Computed values

We ran vdW-DF2 on HoRh (space group Pm-3m, No. 221) (remark: 4f moments left out) and found that its spin magnetic moment of Rh is 0.00 Bohr magnetons.